## chalcopyrite CuGaSe2 in I-42d, (110) surface, 6.0 Å film
PBE+D3 results
electron affinity: 4.48 eV
lab value: CuGaSe2 (I-42d): electron affinity 4 eV